First-principles data

| Formula | Symmetry | Method | Remark | Computed bandgap energy [eV] |
|---|---|---|---|---|
| TbH2Br | R-3m, no. 166 | GW (G₀W₀@r2SCAN) | 4f levels left out | 3.30 |
| TlMoF4 | C2/c, no. 15 | DFT-HSE06 | - | 3.72 |
| NiMnO2F2 | P2/c, no. 13 | DFT-HSE06 | - | 3.43 |
| AgCrF5 | C2/m | DFT-HSE06 | - | 2.15 |